DFT results

orthorhombic HFeSe2 (#62), (100) face, 17.9 Å film by GGA-PBEsol (remark: doubtful) => film thickness (nucleus to nucleus) 16.83 angstrom, minimum atomic pair distance r_min 1.584 angstrom
tetragonal NaBH4 (#137), (001) face, 8.7 Å film by GGA-PBEsol => film thickness (nucleus to nucleus) 7.343 angstrom, minimum atomic pair distance r_min 1.231 angstrom
rhombohedral K2HCl (#166), (11-20) face, 8.6 Å film by GGA-PBE => film thickness (nucleus to nucleus) 6.880 angstrom, minimum atomic pair distance r_min 2.658 angstrom
γ-AlH3, (100) face, 8.1 Å film by GGA-PBEsol => film thickness (nucleus to nucleus) 8.253 angstrom, minimum atomic pair distance r_min 1.583 angstrom
orthorhombic ZrGaH3 (#63), (001) face, 10.9 Å film by GGA-PBEsol (remark: doubtful: the cells may differ in a second way, such as a distortion that only some of them made, so their differences needn't come from the stated change) => film thickness (nucleus to nucleus) 10.19 angstrom, minimum atomic pair distance r_min 1.864 angstrom
cubic Cs2PtH6 (#225), (110) face, 12.5 Å film by GGA-PBEsol => film thickness (nucleus to nucleus) 11.49 angstrom, minimum atomic pair distance r_min 1.628 angstrom
TiCrH (Amm2), (110) surface, 7.5 Å film by GGA-PBEsol (remark: doubtful) => film thickness (nucleus to nucleus) 6.571 angstrom, minimum atomic pair distance r_min 1.677 angstrom
cubic CaHF (#216), (110) face, 9.5 Å film by GGA-PBEsol => film thickness (nucleus to nucleus) 7.812 angstrom, minimum atomic pair distance r_min 2.223 angstrom
rock salt NaBr (#225), (001) face, 6.0 Å film by GGA-PBE => film thickness (nucleus to nucleus) 3.177 angstrom
rhombohedral LaScH4 (#166), (11-20) face, 7.3 Å film by GGA-PBE => film thickness (nucleus to nucleus) 5.798 angstrom, minimum atomic pair distance r_min 1.985 angstrom
trigonal Te, (10-11) face, 8.4 Å film by GGA-PBE => film thickness (nucleus to nucleus) 6.793 angstrom
delta-TiH2 (Fm-3m), (111) surface, 17.9 Å film by GGA-PBE => film thickness (nucleus to nucleus) 17.07 angstrom, minimum atomic pair distance r_min 1.894 angstrom
cubic LiH (#225), (110) face, 9.9 Å film by GGA-PBEsol (remark: doubtful) => film thickness (nucleus to nucleus) 8.457 angstrom, minimum atomic pair distance r_min 1.897 angstrom
monoclinic AlPO4 (#4), (001) face, 9.0 Å film by GGA-PBE (remark: doubtful) => film thickness (nucleus to nucleus) 7.306 angstrom
cubic Ca2OsH6 (#225), (111) face, 12.4 Å film by GGA-PBEsol => film thickness (nucleus to nucleus) 10.32 angstrom, minimum atomic pair distance r_min 1.715 angstrom
cubic LaH3, (110) face, 9.8 Å film by GGA-PBE => film thickness (nucleus to nucleus) 8.219 angstrom, minimum atomic pair distance r_min 2.192 angstrom
γ-ZrH (P42/mmc), (101) surface, 8.2 Å film by GGA-PBE => film thickness (nucleus to nucleus) 7.076 angstrom, minimum atomic pair distance r_min 1.988 angstrom
orthorhombic Cs2Au2Br3Cl3 (#42), (110) face, 12.0 Å film by GGA-PBE => film thickness (nucleus to nucleus) 11.18 angstrom
orthorhombic ZrCoH3 (#63), (100) face, 5.3 Å film by GGA-PBE => film thickness (nucleus to nucleus) 3.990 angstrom, minimum atomic pair distance r_min 1.602 angstrom
antifluorite Li2S (Fm-3m), (111) surface, 13.1 Å film by GGA-PBEsol (remark: doubtful) => film thickness (nucleus to nucleus) 11.24 angstrom, minimum atomic pair distance r_min 2.416 angstrom
YbH2 (Pnma), (110) surface, 4.4 Å film by GGA-PBEsol => film thickness (nucleus to nucleus) 4.180 angstrom, minimum atomic pair distance r_min 2.119 angstrom
B2 CsH, (110) face, 8.2 Å film by GGA-PBE => film thickness (nucleus to nucleus) 5.421 angstrom, minimum atomic pair distance r_min 3.225 angstrom
tetragonal Na4H3F (#123), (110) face, 7.2 Å film by GGA-PBE => film thickness (nucleus to nucleus) 4.883 angstrom, minimum atomic pair distance r_min 2.339 angstrom
cubic LiAlH4 (#215), (110) face, 14.2 Å film by GGA-PBEsol => film thickness (nucleus to nucleus) 14.15 angstrom, minimum atomic pair distance r_min 1.603 angstrom
cubic LaH2, (111) face, 9.7 Å film by GGA-PBEsol => film thickness (nucleus to nucleus) 8.002 angstrom, minimum atomic pair distance r_min 2.314 angstrom
trigonal Ca2NH (#164), (10-10) face, 9.0 Å film by GGA-PBEsol (remark: doubtful) => film thickness (nucleus to nucleus) 6.987 angstrom
cubic Na (#223), (001) face, 4.1 Å film by GGA-PBE => film thickness (nucleus to nucleus) 3.248 angstrom
monoclinic NaOH (#11), (010) face, 15.2 Å film by r²SCAN => film thickness (nucleus to nucleus) 14.51 angstrom, minimum atomic pair distance r_min 0.961 angstrom
fcc NiH, (110) face, 11.7 Å film by r²SCAN => film thickness (nucleus to nucleus) 10.28 angstrom, minimum atomic pair distance r_min 1.705 angstrom
full-Heusler VCo2Sn, (110) face, 4.3 Å film by GGA-PBE => film thickness (nucleus to nucleus) 2.921 angstrom
rhombohedral ordered Hf0.5Ti0.5H2 (#166), (11-20) face, 9.9 Å film by GGA-PBE => film thickness (nucleus to nucleus) 8.454 angstrom, minimum atomic pair distance r_min 1.814 angstrom
monoclinic TaVH (#8), (010) face, 6.4 Å film by GGA-PBEsol => film thickness (nucleus to nucleus) 5.411 angstrom, minimum atomic pair distance r_min 1.744 angstrom